When Hf5InB8Bi (No. 156) is calculated with r2SCAN, the magnetic moment is 0.00 μB per atom.

When Li2TiAs2 (No. 164) is calculated with r2SCAN+rVV10, the formation energy is -0.84 eV per atom.

We ran r2SCAN+rVV10 on the (001) surface of NaLuP2S6 (C2) and found that its semilocal ionisation energy is 6.98 eV and its semilocal electron affinity is 4.04 eV.

When Ti7Al13 (No. 47) is calculated with r2SCAN, the shear modulus is 88 GPa and the Young's modulus is 212 GPa.

We ran r2SCAN on CuBS2 (P21) and found that its bulk modulus is 120 GPa.

When RuOs3 (P-6m2) is calculated with r2SCAN, the magnetic moment is 0.00 μB per atom.

When KNaZn2H2Te2 (No. 11) is calculated with r2SCAN+rVV10, the density is 3.86 g/cm³ and the cohesive energy is 2.44 eV/atom.

When a neutral vacancy on the nitrogen sublattice in BaCoN (No. 123) is calculated with r2SCAN, the change of the net moment by a vacancy is 0.00 μB.

We ran r2SCAN+rVV10 on CsLiZn12Al2 (No. 38) and found that its volume is 17.8 Å³ per atom.

When TbIrSi (No. 62) is calculated with PBEsol, the shear modulus is 71 GPa and the Young's modulus is 184 GPa.

We ran r2SCAN on Cu11Hg6ZnSn5BTe24 (No. 1) and found that its theoretical band gap is 0.00 eV.

We ran r2SCAN on Sc3Ti3C4 (Cm) and found that its formation energy is -0.73 eV per atom.

When NiRe2O6 (P42/mnm) is calculated with r2SCAN, the largest atomic moment is 1.46 μB, the magnetisation is 0.00 T, the size of the spin polarisation at Fermi level is 0.00 % and the lead of parallel spins over the best other order is -73 meV per magnetic atom.

We ran r2SCAN+U on Ti3O4 (No. 47) and found that its shear modulus is 69 GPa and its Young's modulus is 183 GPa.

We ran r2SCAN on NaCu6Rh9O18 (No. 12) (remark: the magnetic order is undecided) and found that its magnetic moment is 0.00 μB per atom.

We ran r2SCAN on Nb2N3 (No. 70) and found that its magnetic moment is 0.00 μB per atom.

We ran r2SCAN+rVV10 on Cd30SnSe21S11 (No. 8) and found that its formation energy is -0.71 eV per atom.

In the lab, Fe2O3 (R-3c) shows a mean surface energy of 1.357 J/m². When the (100) surface plane of Fe2O3 (No. 36) is calculated with r2SCAN, the surface energy is 0.97 J/m².

When SnGeSi2As4 (No. 12) is calculated with r2SCAN+rVV10, the volume is 24.6 Å³ per atom.

We ran r2SCAN+rVV10 on Mg3ZnTe4 (No. 215) and found that its formation energy is -0.89 eV per atom.

We ran the study of a defect (r2SCAN, against HSE06's band edges) on a cadmium-on-lanthanum substitution in La2WO6 (No. 142) and found that its defect's formation energy in mid-gap, under the growth that favours it is 1.31 eV.

We ran PBEsol on UMg15Hf15VB64 (No. 191) and found that its density is 7.15 g/cm³, its energy above competing phases is 58 meV/atom and its states at Fermi level is 0.22 per eV per atom.

We ran r2SCAN on the (001) surface of YCuOBr2 (P4/nmm) (another cut) and found that its surface energy is 0.23 J/m².

We ran r2SCAN+rVV10 on In2Se3 (No. 8) and found that its exfoliation energy is 35.8 meV/Å² and its exfoliation energy without the dispersion term is 21.3 meV/Å².

When Ti3(BO3)4 (No. 148) is calculated with HSE06, the theoretical band gap is 3.75 eV.

When Co6OsAl (No. 187) is calculated with r2SCAN (remark: the magnetic order is undecided), the largest atomic moment is 1.61 μB, the magnetisation is 1.08 T, the size of the spin polarisation at Fermi level is 30 % and the lead of parallel spins over the best other order is 1 meV per magnetic atom.

We ran r2SCAN on Cs2TeBrClF4 (No. 2) and found that its bulk modulus is 10 GPa.

When TaNi4Be (No. 129) is calculated with r2SCAN, the formation energy is -0.38 eV per atom.

When Co3Au3HgSn4 (No. 12) is calculated with r2SCAN (remark: the magnetic order is undecided), the magnetic moment is 0.00 μB per atom.

We ran r2SCAN on the (001) surface of NiCuSb2 (Pmma) (no spin) and found that its surface energy is 0.68 J/m².

We ran HSE06 on AgZnInTe3 (No. 8) and found that its theoretical least direct gap is 1.02 eV.

We ran r2SCAN on FeCoPt2 (No. 139) and found that its formation energy is -0.29 eV per atom.